Q: What does r2SCAN+U give for Ba2Bi2O5 in Pnnm?
A: The density is 7.84 g/cm³ and the energy above competing phases is 25 meV/atom.

Q: What does r²SCAN give for Bi2Hf24Zr11Ge11O96 in P1, no. 1?
A: The density is 8.42 g/cm³.

Task: estimate the r2SCAN+rVV10 result for Ga3Al2O6(AsO4) in R-3, no. 148.
Answer: density 5.18 g/cm³, energy above competing phases 79 meV/atom and cohesive energy 5.30 eV/atom

Q: What does r²SCAN give for BaBAsO5 in P3_121, no. 152?
A: The density is 4.57 g/cm³, the energy above competing phases is -22 meV/atom and the cohesive energy is 5.56 eV/atom.

Task: estimate the r2SCAN+rVV10 result for PbHgZn5In8Se20 in I-4, no. 82.
Answer: density 5.71 g/cm³, energy above competing phases 40 meV/atom and cohesive energy 3.15 eV/atom

Task: estimate the r2SCAN+U result for Y2V2Si3O12 in I4_1/acd, no. 142.
Answer: density 4.29 g/cm³ and energy above competing phases 38 meV/atom

Task: estimate the r²SCAN result for B2 RhGa in Pm-3m.
Answer: density 10.59 g/cm³, energy above competing phases -59 meV/atom, cohesive energy 4.87 eV/atom and states at Fermi level 0.30 per eV per atom

Q: What does optB86b-vdW give for In5O5(OH)Cl4 in P2_1/m, no. 11?
A: The density is 4.87 g/cm³ and the energy above competing phases is 24 meV/atom.

Q: What does r²SCAN give for ReAlGe in I4mm, no. 107?
A: The density is 11.13 g/cm³ and the cohesive energy is 5.27 eV/atom.

Q: What does r2SCAN+rVV10 give for Zn2Be8PoTe9 in Cm, no. 8?
A: The density is 5.46 g/cm³, the energy above competing phases is 22 meV/atom and the cohesive energy is 3.40 eV/atom.

Task: estimate the r²SCAN result for Li2Ti4O9 in P-3c1.
Answer: density 3.76 g/cm³, energy above competing phases 31 meV/atom and cohesive energy 6.28 eV/atom

Task: estimate the r²SCAN result for LiCu3Ti2O6 in C2/m.
Answer: density 4.88 g/cm³, energy above competing phases -6 meV/atom and cohesive energy 5.47 eV/atom

Task: estimate the r2SCAN+D4 result for SbTe5 in C2221.
Answer: density 5.88 g/cm³ and energy above competing phases 38 meV/atom

Q: What does r²SCAN give for amblygonite (LiAl(PO4)F)?
A: The density is 3.11 g/cm³ and the cohesive energy is 5.57 eV/atom.
Experiment gives LiAl(PO4)F (P-1) a density of 3.1 g/cm³ (amblygonite).

Q: What does r2SCAN+rVV10 give for CsTaMo3Se6S2 in P-6m2, no. 187?
A: The density is 5.30 g/cm³, the energy above competing phases is 6 meV/atom and the cohesive energy is 4.78 eV/atom.

Task: estimate the r²SCAN result for Ti2Ru4SnGe in P4/mmm, no. 123.
Answer: density 9.88 g/cm³, energy above competing phases 15 meV/atom and cohesive energy 5.90 eV/atom

Q: What does r²SCAN give for Zn8Hf9N18 in P3m1, no. 156?
A: The density is 9.12 g/cm³, the energy above competing phases is 111 meV/atom, the cohesive energy is 5.52 eV/atom and the states at Fermi level is 0.36 per eV per atom.

Task: estimate the r²SCAN result for Ta29AsN50 in Amm2, no. 38 (non-spin-polarized).
Answer: density 9.80 g/cm³ and cohesive energy 7.11 eV/atom

Q: What does r2SCAN+rVV10 give for YBiO4 in P2/c, no. 13?
A: The density is 7.71 g/cm³, the energy above competing phases is -17 meV/atom and the cohesive energy is 5.33 eV/atom.

Q: What does r²SCAN give for Ni2GaSi3 in P4_2/mcm, no. 132?
A: The density is 5.66 g/cm³, the energy above competing phases is -23 meV/atom, the cohesive energy is 4.73 eV/atom and the states at Fermi level is 0.17 per eV per atom.

Task: estimate the r²SCAN result for GaAl12 in R-3, no. 148.
Answer: density 3.14 g/cm³, energy above competing phases 15 meV/atom, cohesive energy 3.52 eV/atom and states at Fermi level 0.37 per eV per atom

Task: estimate the r2SCAN+rVV10 result for LiSbTe2 in R-3m, no. 166.
Answer: density 5.65 g/cm³, energy above competing phases 22 meV/atom and cohesive energy 2.84 eV/atom

Q: What does PBEsol give for BaSr2Nb6F20 in C2/c?
A: The density is 4.35 g/cm³ and the energy above competing phases is 22 meV/atom.

Q: What does r²SCAN give for RuTaO4 in C2/m?
A: The density is 8.53 g/cm³, the cohesive energy is 6.41 eV/atom and the states at Fermi level is 0.142 per eV per atom.